| formula | symmetry | case | functional | remark | result |
|---|---|---|---|---|---|
| adsorbed CNH2 on Rh(111) with preadsorbed C at 4.0 atoms/nm² | - | periodic surface cell of 1.01 square nanometres | optB88-vdW//rev-vdW-DF2 | the same calculation in rev-vdW-DF2 missed its lab check on clean surfaces | formation energy relative to CH4(g), NH3(g) and H2(g) 0.84 eV; E_ads − E_ads(clean surface), positive if weaker 0.20 eV |
| adsorbed AlF(CH3CH(CH2)CH3)3 on the aluminum-terminated (110) surface of Al3Ti | - | - | RPBE//rev-vdW-DF2 | the same calculation in rev-vdW-DF2 missed its lab check | formation energy ΔEf with respect to solid aluminum and gaseous CH4, HF and H2 8.33 eV |
| O adatom on Mo(110) already carrying 1.1 C6H6 species/nm² | - | periodic surface cell of 1.75 square nanometres | rev-vdW-DF2 | this method missed its lab check on clean surfaces | formation energy referenced to gas-phase H2O and H2 -1.87 eV |
| self-trapped holes (a peroxide at charge +2) in amorphous InGaZnO4 of low density (5.24 g/cm³) | - | on atoms within a few Å of an O site at the top of the valence band, originally bonded to In at 2.06 Å, In at 2.08 Å, In at 2.09 Å, Fermi level at the conduction band minimum, against the perfect film | HISS | a learned potential made the glass; not checked against measurements, and a related check on crystals missed; one site in one model; includes a lasting rearrangement of the glass | formation energy in charge state +2 4.21 eV |
| single N2 molecule in an interstitial position in amorphous 1:2 In-Ga oxide | - | site beside a cavity, molecular N2 when q = 0, metal-bonded through only one N, N–In bond length 2.56 Å, n-type limit with EF at the CBM, vs. N2 gas | DFT-HSE06 | a learned potential made the glass; not checked against measurements; without dispersion; one site in one model | formation energy in charge state 0 1.91 eV |
| interstitial O in amorphous In-Ga oxide (In:Ga = 2:1) | - | at a site where it rests at charge 0 as a peroxide ion, with O bonded to In at 2.12 Å, In at 2.19 Å, and O bonded to In at 2.22 Å, In at 2.25 Å, In at 2.35 Å, Fermi level at the conduction band minimum, against ½O2 | HISS | a learned potential made the glass; not checked against measurements, and a related check on crystals missed; a single hole may be bound too weakly; one site in one model | formation energy in charge state -1 0.42 eV |
| CHCC adsorbed on Al-terminated θ-CuAl2(001) | - | - | optB88-vdW//rev-vdW-DF2 | the same calculation in rev-vdW-DF2 missed its lab check; the surface itself rearranges | formation energy referenced to gas-phase CH4 and H2 4.25 eV |
| diniobium nitride | P-31m | neutral vacancy on the Nb sublattice (VNb), chemical potentials bounded by the elemental phases or spontaneous vacancy formation, competing compounds not considered | DFT-r2SCAN | not checked against measurements | formation energy under Nb-rich conditions 2.93 eV; formation energy under N-rich conditions 1.35 eV |
| interstitial O in amorphous In-Ga-Zn oxide (In:Ga:Zn = 3:2:1) | - | at a site where it rests at charge 0 as a peroxide ion, with O bonded to In at 2.14 Å, In at 2.14 Å, and O bonded to Zn at 1.96 Å, In at 2.24 Å, Zn at 2.30 Å, Fermi level at the conduction band minimum, against ½O2 | DD-PBE0 | a learned potential made the glass; not checked against measurements, and a related check on crystals missed; a single hole may be bound too weakly; one site in one model | formation energy in charge state -1 -0.16 eV |
| adsorbed C atom on Ti5Si3(0001) with mixed Si–Ti termination | - | - | optB88-vdW//rev-vdW-DF2 | the same calculation in rev-vdW-DF2 missed its lab check; the program warned about an electronic state | formation energy referenced to gas-phase CH4 and H2 0.84 eV |
| interstitial O in non-crystalline Ga-Zn oxide of metal ratio Ga:Zn = 2:1 | - | site forming a peroxide O–O dimer in charge state 0, first O bound to Ga (2.04, 2.21 Å), second to Zn (1.94 Å) and Ga (2.03 Å), Fermi energy at the conduction band edge, with respect to ½O2 | DFT-HSE06 | a learned potential made the glass; not checked against measurements, and a related check on crystals missed; a single hole may be bound too weakly; one site in one model | formation energy in charge state -1 -0.26 eV |
| N atom adsorbed on the Ru(10-15) surface | - | - | rev-vdW-DF2 | this method missed its lab check | formation energy referenced to gas-phase NH3 and H2 -0.30 eV |
| interstitial hydrogen close to the interface of nitridated SiO2 on the polar faces of 4H-SiC | - | 1.2 Å into the amorphous SiO2 from interface 2, the C face, (000-1), of 4H-SiC against nitrided SiO2, bonded to 1 N at charge +1, bonded to 1 C at charge -1, Fermi level at the VBM of 4H-SiC, against H2 molecules | DFT-HSE06 | one site in one model; probably a metastable form; the H stays a proton, with its electrons on the stack's own atoms; not checked against measurements | defect formation energy in charge state 0 0.76 eV |
| an interstitial O2 molecule in amorphous In-Ga-Zn oxide (In:Ga:Zn = 4:1:1) | - | mean over sites beside voids, Fermi level at the conduction band minimum, against O2 gas | HISS | a learned potential made the glass; not checked against measurements, and a related check on crystals missed; without dispersion | formation energy in charge state 0 1.00 eV; formation energy in charge state -1 -0.10 eV; formation energy in charge state -2 -0.89 eV |
| CH3N(C)CH3 adsorbed on Al/Ni-terminated NiAl(110) | - | - | r2SCAN+rVV10//rev-vdW-DF2 | the same calculation in rev-vdW-DF2 missed its lab check | formation energy relative to CH4(g), NH3(g) and H2(g) 3.53 eV |
| Cl on O's site in amorphous Ga2O3 | - | at an O site originally bonded to Ga at 1.81 Å, Ga at 1.89 Å, Ga at 1.90 Å, Fermi level at the conduction band minimum, against ½Cl2 and ½O2 | DD-PBE0 | a learned potential made the glass; not checked against measurements; one site in one model; the ion has left its site, so it's more like an interstitial near a neutral vacancy | formation energy in charge state -1 2.35 eV |
| substitutional F on the O site in amorphous In-Ga-O (In:Ga = 1:5) | - | at an O site with original Ga–O bond lengths of 1.84, 1.90 and 1.98 Å, EF at the CBM, referenced to ½F2 and ½O2 | DFT-HSE06 | a learned potential made the glass; not checked against measurements; one site in one model | formation energy in charge state +1 -0.17 eV |
| BBB surface species on a CoSi2(111) slab with silicon termination | - | - | rev-vdW-DF2 | this method missed its lab check; a pose that displaces a surface atom is lower | formation energy referenced to gas-phase BH3 and H2 -1.13 eV |
| oxygen vacancy (V_O) close to the interface between amorphous HfO2 and amorphous Al2O3 | - | layer: amorphous Al2O3, distance from interface 2: 0.5 Å, bonded atoms: 2 Al + 1 Hf, Fermi level: VBM of a-HfO2, reference: O2 molecules | DFT-r2SCAN | one site in one model; not checked against measurements | defect formation energy in charge state +1 3.81 eV; defect formation energy in charge state 0 5.96 eV; defect formation energy in charge state -1 10.15 eV; defect formation energy in charge state -2 14.23 eV |
| CH3NCH adsorbed on Si-terminated HfSi(210) (axes b < c < a) | - | - | rev-vdW-DF2 | this method missed its lab check | formation energy relative to CH4(g), NH3(g) and H2(g) 1.73 eV |
| interstitial O2 molecule in 1:3:6 amorphous In-Ga-Zn oxide (ratio In:Ga:Zn) | - | void-adjacent site, q = 0 geometry: triplet O2, d(O–Zn) = 2.32 Å, no metal bond on the second O, EF = E_CBM, referenced to gas-phase O2 | HISS | a learned potential made the glass; not checked against measurements, and a related check on crystals missed; without dispersion; one site in one model; includes a lasting rearrangement of the glass | formation energy in charge state -2 -1.83 eV |
| cyclo[C(CH)CCCHCH] adsorbed on Si-terminated NiSi2(111) | - | - | rev-vdW-DF2 | this method missed its lab check | formation energy referenced to gas-phase CH4 and H2 8.15 eV |
| CCCHCHCHCHCO adsorbed on Cu(111) | - | - | optB88-vdW//rev-vdW-DF2 | the same calculation in rev-vdW-DF2 missed its lab check | formation energy relative to CH4(g), H2O(g) and H2(g) 10.49 eV |
| Ir(211) with adsorbed Ir(CH2CHCH2)(CH2CCH2) | - | - | rev-vdW-DF2 | this method missed its lab check | E_form (ref. Ir(s), CH4(g), H2(g)) 3.40 eV |
| CHCHCH adsorbed on Al/Co-terminated CoAl(110) | - | - | rev-vdW-DF2 | this method missed its lab check | formation energy referenced to gas-phase CH4 and H2 3.13 eV |
| interstitial H atom close to the interface of amorphous HfO2 with single-layer WSe2 | - | 0.4 Å into the monolayer WSe2 from interface 1, bonded to 1 O at charge +1, bonded to 1 Hf at charge -1, Fermi level at the VBM of monolayer WSe2, against H2 molecules | r2SCAN+rVV10 | one site in one model; its depth differs with its charge; not checked against measurements | defect formation energy in charge state +1 -0.43 eV; defect formation energy in charge state -1 1.50 eV |
| interstitial fluorine in amorphous indium gallium zinc oxide (In:Ga:Zn = 2:1:2) | - | site occupied as fluoride at defect charge -1, F bound 1.95 Å from Zn and 2.09 Å from In, electron chemical potential at the CBM, ½F2 reference state | HISS | a learned potential made the glass; not checked against measurements; one site in one model | formation energy in charge state -1 -3.23 eV |
| CHOH(ads) on Si-terminated MoSi2(112), tetragonal phase | - | - | rev-vdW-DF2 | this method missed its lab check; the surface itself rearranges | formation energy relative to CH4(g), H2O(g) and H2(g) 1.35 eV |
| N_O defect in a-In-Ga-Zn-O with a cation ratio of In:Ga:Zn = 1:1:2 | - | O site with d(O–Ga) = 1.92 Å, d(O–Zn) = 1.94, 2.03 Å and d(O–In) = 2.20 Å in the defect-free cell, εF at CBM, μ = ½E(N2) and ½E(O2) | DD-PBE0 | a learned potential made the glass; not checked against measurements, and a related check on crystals missed; a single hole may be bound too weakly; one site in one model | formation energy in charge state 0 4.99 eV |
| interstitial oxygen in amorphous indium gallium zinc oxide (In:Ga:Zn = 1:4:1) | - | at a site where it rests at charge 0 as a peroxide ion, with O bonded to Ga at 1.91 Å, Zn at 1.94 Å, and O bonded to Ga at 1.86 Å, In at 2.26 Å, Fermi level at the conduction band minimum, against ½O2 | HSE06 (relaxed in HSE06) | a learned potential made the glass; not checked against measurements, and a related check on crystals missed; one site in one model | formation energy in charge state -1 0.25 eV; formation energy in charge state -2 -1.51 eV |
| interstitial oxygen in amorphous indium gallium zinc oxide (In:Ga:Zn = 1:1:4) | - | at a site where it rests at charge 0 as a peroxide ion, with O bonded to Zn at 2.03 Å, Zn at 2.10 Å, Zn at 2.11 Å, and O bonded to Zn at 1.96 Å, In at 2.26 Å, Fermi level at the conduction band minimum, against ½O2 | DD-PBE0 | a learned potential made the glass; not checked against measurements, and a related check on crystals missed; one site in one model | formation energy in charge state 0 0.67 eV; formation energy in charge state -2 -1.55 eV |
| interstitial fluorine in amorphous indium gallium zinc oxide (In:Ga:Zn = 5:1:6) | - | site where it relaxes to a fluoride ion in charge state -1, F coordinated to two Zn atoms at 2.06 and 2.10 Å, EF at the CBM, relative to ½F2 | HISS | a learned potential made the glass; not checked against measurements; one site in one model | formation energy in charge state -1 -3.37 eV |